P at the Σ13 (510)[001] STGB in bcc Mo (1 solute atom per 0.76 nm²) was studied in r²SCAN (remark: this method missed its lab check), where its solute segregation energy to the lowest-energy site from a substitutional site in bulk Mo (negative if bound) equals -2.47 eV.
Within PBEsol, copper at the coincidence-lattice interface of molybdenum (110) with the titanium-terminated (111) face of TiN (0.98 nm² of interface per solute atom, surface cell ratio 14:13, relative rotation 0.8°, residual TiN strain 0.2% / -2.7%) (remark: not checked against measurements; an idealized interface, with no sites tried inside the TiN) is found to have a solute segregation energy to the lowest-energy site from a substitutional site in bulk Mo (negative if bound) of -0.35 eV.